Simulation summary

Compound  Symmetry  Functional  Remark  ΔEf [eV per atom]
InGaAl₂Sb₃As  Cm, monoclinic  PET-OMat-S (machine-learned potential)  -  -0.18
Ca2CuSi  Fm-3m  r2SCAN meta-GGA  -  -0.24
Ti₁₀CdIn  C2/m, monoclinic  SCAN  doubtful: it includes the strain energy of another functional's geometry  -0.09
TiNb₃Co₄Ni₂Al₂  Cm, monoclinic  r2SCAN meta-GGA  -  -0.21
Sc₃ZrSn₂  P4̄m2, tetragonal  PET-MAD-S 1.6 (machine-learned potential)  -  -0.61
KPH₂  Imm2, orthorhombic  DFT-LDA  doubtful: it includes the strain energy of another functional's geometry  -0.32
MoCu  Pmma, orthorhombic  DFT-LDA  -  0.22
Ni₂AlSi  Fm3̄m, cubic  DFT (PBEsol)  -  -0.59
RhCu2Ga  P4/mmm  HSE06 hybrid DFT  -  -0.42
MgLaY  I4mm  BEEF-vdW  -  -0.05
PbHg₂ZnTe₂S₂  Pmm2, orthorhombic  optB88-vdW  -  -0.27
Fe₃In  Pm3̄m, cubic  MACE-MPA-0 (machine-learned potential)  -  0.19
YGaAl₂N₄  Pmm2, orthorhombic  DFT (PBEsol)  -  -1.13
MgAg₂SnTe₄  I4̄, tetragonal  HSE06 hybrid DFT  -  -0.44
HgPb₃S₄  P4̄3m, cubic  r2SCAN meta-GGA  -  -0.36
TiNb₅C₃  R3, rhombohedral  HSE06 hybrid DFT  -  -0.68
V₃CN₂  Amm2, orthorhombic  HSE06 hybrid DFT  doubtful: it includes the strain energy of another functional's geometry  -0.80
Ta₂NbPtS₈  Pmm2, orthorhombic  r2SCAN+D3(BJ)  -  -0.99
Mo₄ZnInC₂  P6̄m2, hexagonal  r2SCAN meta-GGA  -  -0.04
WMoPt₄  P4/mmm, tetragonal  OFR2  -  -0.32
Sr₂HfZrO₆  I4/m, tetragonal  mBEEF  -  -3.64
MgCd₃HgO₅  P1, triclinic  DFT (PBEsol)  -  -1.17
Ba₄SnSiS₈  Pm, monoclinic  DFT (PBEsol)  -  -1.58
HfZrAsP  P6₃mc, hexagonal  MS2  -  -1.32